Relaxed structures from a DFT study of the reaction O-H* + O-Zr(NMe2)3* → (O)2Zr(NMe2)2* + HNMe2 (later ligand exchange; following O-H* + Zr(NMe2)4 → O-Zr(NMe2)3* + HNMe2; the grafted Zr is bonded to two O and one OH of the surface) on amorphous Ta2O5 with 4.7 OH per nm²

They can include metastable forms and reference structures, such as a clean host or a free molecule. Learned potentials proposed many of the starting structures, and made any amorphous part.

A slab (C4H22N2O66Ta24Zr), relaxed in r2SCAN+rVV10 with the first 49 atoms held:
119
Lattice="11.1278 0 0 -0.443 11.4116 0 0 0 27.5" pbc="T T F"
H 3.724 9.519 6
H 2.882 7.387 6.176
O 2.842 9.295 6.318
O 2.924 6.495 6.567
H 0.595 9.244 6.573
H 1.854 0.684 7.546
O 0.745 9.534 7.479
H 6.773 5.905 7.679
O 9.882 7.999 7.74
O 7.698 6.181 7.752
O 4.599 10.292 7.785
O 2.536 0.328 8.125
O 4.84 5.154 8.054
Ta 2.679 9.712 8.248
Ta 3.183 6.081 8.387
O 7.596 0.341 8.471
O 9.711 10.951 8.577
H 5.228 4.592 8.747
O 1.61 5.16 8.701
O 10.525 2.332 8.774
O 10.202 5.142 8.752
Ta 9.133 6.652 8.841
O 3.209 7.957 8.753
Ta 5.841 0.005 9.033
O 1.934 2.64 8.963
Ta 10.502 9.309 9.037
O 4.866 1.625 9.154
Ta 9.224 1.087 9.33
Ta 0.372 3.85 9.551
O 7.918 2.576 9.663
O 1.227 9.526 9.707
Ta 3.028 1.444 9.814
O 8.508 8.423 9.819
O 3.427 10.754 9.916
O -0.254 7.551 10.128
O 3.652 5.792 10.381
O 8.093 5.994 10.474
O 5.946 4.169 10.618
O 5.814 10.594 10.649
Ta 7.89 4.029 10.814
O 9.86 3.814 10.904
O 9.649 0.663 11.041
O 5.704 8.032 10.97
O 10.435 9.963 11.014
O 1.763 1.004 11.234
O 3.557 2.826 11.165
O 1.224 3.877 11.188
Ta 7.494 7.897 11.373
O 2.809 8.551 11.393
Ta 4.357 9.529 11.547
Ta 4.327 4.611 11.558
Ta 0.787 8.413 11.569
Ta 0.227 0.006 12.205
O -0.065 2.043 12.55
O 1.282 6.806 12.495
O 7.701 9.418 12.46
O 3.753 11.167 12.497
O 7.983 3.501 12.593
Ta 1.922 2.742 12.71
O 10.202 8.069 12.708
O 1 9.998 12.706
O 5.371 5.493 12.901
O 2.91 4.611 12.962
O 9.972 5.402 12.975
O 7.683 6.825 12.984
Ta 9.982 3.556 13.056
O 4.856 9.017 13.326
O 3.545 2.253 13.634
O 9.708 11.093 13.696
O 1.57 0.876 13.777
O 0.787 3.916 13.864
Ta 3.403 0.35 14.043
Ta 1.728 5.799 14.099
Ta 9.63 6.963 14.073
Ta 8.214 10.133 14.151
O 6.678 11.302 14.175
Ta 6.472 5.933 14.366
O 3.014 7.155 14.494
O 9.412 3.141 14.804
O 0.116 6.61 14.939
O 8.683 8.484 14.949
Ta 4.101 8.589 15.024
O 2.852 10.026 14.951
O 8.321 5.667 15.102
O 5.704 7.321 15.243
O 4.727 0.796 15.43
O 6.196 4.415 15.444
Ta 6.463 0.307 15.918
O 2.297 5.137 15.856
Ta 7.977 3.762 15.973
O 7.952 10.72 16.135
O 7.224 1.971 16.25
H 1.87 4.364 16.234
O 5.269 9.795 16.178
H 8.209 10.129 16.848
O 3.681 8.041 17.021
H 3.256 7.183 17.142
H 7.284 7.959 17.121
O 8.467 4.173 17.584
H 2.865 10.936 17.579
O 5.888 11.333 17.962
H 7.462 6.567 18.187
C 7.428 7.663 18.164
Zr 4.935 9.348 18.183
H 8.41 8.029 18.497
H 6.579 0.602 18.592
H 1.538 10.44 18.625
C 2.55 10.865 18.63
H 2.939 0.479 19.019
N 6.359 8.188 19.007
N 3.471 10.043 19.395
C 6.473 7.754 20.384
H 6.444 6.66 20.458
H 7.417 8.093 20.831
C 3.075 9.888 20.773
H 2.083 9.423 20.854
H 5.656 8.156 20.99
H 3.783 9.259 21.315
H 3.026 10.858 21.288

A slab (C4H22N2O66Ta24Zr), relaxed in r2SCAN+rVV10 with the first 49 atoms held:
119
Lattice="11.1278 0 0 -0.443 11.4116 0 0 0 27.5" pbc="T T F"
H 3.724 9.519 6
H 2.882 7.387 6.176
O 2.842 9.295 6.318
O 2.924 6.495 6.567
H 0.595 9.244 6.573
H 1.854 0.684 7.546
O 0.745 9.534 7.479
H 6.773 5.905 7.679
O 9.882 7.999 7.74
O 7.698 6.181 7.752
O 4.599 10.291 7.785
O 2.536 0.328 8.125
O 4.84 5.154 8.054
Ta 2.679 9.712 8.248
Ta 3.183 6.081 8.387
O 7.596 0.341 8.471
O 9.711 10.951 8.577
H 5.228 4.593 8.747
O 1.61 5.16 8.701
O 10.525 2.332 8.774
O 10.202 5.142 8.752
Ta 9.133 6.652 8.841
O 3.209 7.957 8.753
Ta 5.841 0.005 9.033
O 1.934 2.64 8.963
Ta 10.502 9.309 9.037
O 4.866 1.625 9.154
Ta 9.224 1.087 9.33
Ta 0.371 3.85 9.551
O 7.918 2.576 9.663
O 1.227 9.525 9.707
Ta 3.028 1.444 9.814
O 8.508 8.423 9.819
O 3.427 10.754 9.916
O -0.254 7.551 10.129
O 3.652 5.793 10.381
O 8.093 5.995 10.474
O 5.946 4.169 10.618
O 5.814 10.594 10.649
Ta 7.89 4.029 10.814
O 9.86 3.814 10.904
O 9.649 0.663 11.041
O 5.704 8.032 10.97
O 10.435 9.963 11.014
O 1.763 1.004 11.234
O 3.557 2.826 11.165
O 1.224 3.877 11.188
Ta 7.494 7.897 11.373
O 2.809 8.551 11.393
Ta 4.357 9.529 11.544
Ta 4.326 4.61 11.558
Ta 0.786 8.413 11.57
Ta 0.227 0.006 12.206
O -0.065 2.043 12.55
O 1.281 6.805 12.494
O 7.7 9.418 12.461
O 3.751 11.163 12.499
O 7.983 3.501 12.593
Ta 1.922 2.742 12.711
O 10.202 8.069 12.71
O 1 9.998 12.706
O 5.372 5.489 12.9
O 2.91 4.61 12.962
O 9.97 5.402 12.975
O 7.681 6.825 12.985
Ta 9.982 3.557 13.057
O 4.863 9.015 13.323
O 3.545 2.251 13.634
O 9.71 11.092 13.696
O 1.569 0.876 13.776
O 0.788 3.916 13.867
Ta 3.401 0.348 14.046
Ta 1.728 5.8 14.098
Ta 9.628 6.963 14.074
Ta 8.213 10.135 14.152
O 6.689 11.317 14.173
Ta 6.473 5.925 14.367
O 3.014 7.158 14.484
O 9.413 3.139 14.804
O 0.116 6.609 14.939
O 8.68 8.483 14.95
Ta 4.105 8.589 15.014
O 2.857 10.024 14.95
O 8.321 5.664 15.103
O 5.693 7.303 15.248
O 4.732 0.796 15.425
O 6.198 4.405 15.442
Ta 6.464 0.307 15.917
O 2.31 5.15 15.857
Ta 7.98 3.758 15.976
O 7.953 10.717 16.139
H 1.894 4.374 16.242
O 5.295 9.784 16.154
O 7.231 1.966 16.262
H 8.202 10.109 16.84
O 3.669 8.029 17.026
H 3.285 7.145 17.103
H 7.225 7.94 17.113
O 8.47 4.177 17.585
O 5.849 11.321 17.958
H 7.47 6.568 18.19
C 7.416 7.663 18.155
Zr 4.953 9.315 18.154
H 8.408 8.047 18.436
H 6.595 0.546 18.609
N 6.377 8.187 19.037
H 3.863 0.701 19.148
N 3.66 10.072 19.512
H 1.907 11.247 19.465
C 2.968 11.316 19.742
H 3.605 8.009 19.958
H 2.027 8.796 19.977
C 3.087 8.946 20.224
C 6.587 7.803 20.416
H 6.583 6.711 20.529
H 3.457 0.197 20.8
H 7.556 8.167 20.783
H 5.809 8.221 21.058
H 3.182 9.053 21.313
